Simulation summary

formula & space group & theory & remark & enthalpy of mixing ΔH$_{mix}$ from the C2/m end members Mn$_3$Rh$_2$Se$_8$ and Mn$_3$Ir$_2$Se$_8$ [meV atom⁻¹] \\
\hline
Mn$_3$IrRhSe$_8$ & No. 8 & r2SCAN+rVV10 & not the ground state; doubtful: it includes the strain energy of another functional's geometry & 0.153 \\